crystal  symmetry  system  functional  remark  result
TiSi(210) slab with one H atom substituted at the Si site 5.0 Å below its Si/Ti-terminated surface  -  axes b < c < a, H sits at the side of the vacancy, whose formation is included  rev-vdW-DF2  this method missed its lab check on pure metals  energy to substitute H for Si, with H from ½ H<sub>2</sub>(g) and Si returned to Si(s) 1.84 eV
GeO<sub>2</sub> film on the Ge(001) substrate in model 2  -  O atom (bonded to 2 Ge at 1.72 to 1.81 Å with an angle of 117°; 2.5 Å from the defect's centre; 3.2 Å into the amorphous GeO2 from the interface) at an O dangling bond (backed by one Ge) (charge -1; 4.4 Å into the amorphous GeO2 from the interface) in a stack  PBEsol ΔSCF on HSE06 geometries  atoms' shifts narrowly missed their lab check; one small model of the interface  O 1s BE shift (reference: mean peak position inside the amorphous GeO<sub>2</sub>, defect absent) -1.54 eV; O 1s core-level shift in the initial-state approximation, relative to the average for atoms inside the amorphous GeO<sub>2</sub> in the absence of the defect -1.30 eV; final-state shift ΔE<sub>FS</sub>(O 1s) vs. the mean line inside a-GeO<sub>2</sub> without the defect -0.24 eV
O-covered Mo(110) (2×1, 0.5 ML, threefold hollows)  -  band of the in-plane vibration of H bonded to three Mo (mixed with the up-and-down vibration of H bonded to three Mo; the higher in wavenumber of 2 such; 2 modes per cell) at the reacting site after the step H2 → H* + H* (H2 dissociates at a bond to H), cell area 1.1 nm²  PBEsol  not checked against measurements; the product may have lower forms  IR intensity per cell with the field normal to the surface 1.3 km/mol
BAs  F-43m  [11-2] shear on (111) at fixed hydrostatic p = 4 GPa, other σ<sub>ij</sub> relaxed, σ and ε taken with respect to the unsheared state at p  RPBE  -  true (Cauchy) shear stress when sheared by 1.4% 1.59 GPa; true (Cauchy) shear stress when sheared by 3.5% 3.85 GPa; true (Cauchy) shear stress when sheared by 7% 7.33 GPa; true (Cauchy) shear stress when sheared by 10.5% 10.4 GPa; true (Cauchy) shear stress when sheared by 14% 12.8 GPa; true (Cauchy) shear stress when sheared by 17.5% 14.5 GPa
CuInP<sub>2</sub>Se<sub>6</sub> monolayer isostructural with monolayer CuInP<sub>2</sub>S<sub>6</sub>  -  at +4% biaxial strain, in a form with the mobile ion in the middle plane, moved towards the other metal, on the polar form's lattice  LDA  not checked against measurements  ΔE relative to the polar state 70.73 meV per 10-atom cell
alpha-SnO  P4/nmm  (F<sub>O</sub>–Va<sub>Sn</sub>) defect complex, charge state -1  r2SCAN  -  q<sub>Bader</sub>(Sn) for one atom 3.9 Å from the defect center 1.32 e; q<sub>Bader</sub>(Sn) for one atom 4.0 Å from the defect center 1.31 e; mean Bader charge on 2 Sn atoms at 4.7 Å from the defect centre 1.31 e; mean Bader charge on 2 O atoms at 5.2 Å from the defect centre -1.32 e
amorphous ternary oxide containing gallium and zinc in a mole ratio of 1 to 5  -  O atom (bonded to 4 Zn at 1.94 to 2.16 Å), quenched sample no. 3, free of defects  r2SCAN  such values missed their lab check; a learned potential made the glass  C_Q (e²qQ/h) of ¹⁷O 2.05 MHz; quadrupolar asymmetry 0.31
a free-standing (10-10) film of 6 cation layers cut from wurtzite (P63mc) AlN  -  3×2 cell, bare, doped with 1 Sc for Al per 92 Å² cell, dopants in the second cation layer  r2SCAN on r2SCAN+rVV10 geometries  not checked against measurements  solution energy (taking up rock-salt ScN and giving off wurtzite AlN) 1.104 eV per Sc; vacuum-level step change ΔΔE_vac (doped minus undoped, dopant side minus opposite side) -0.11 eV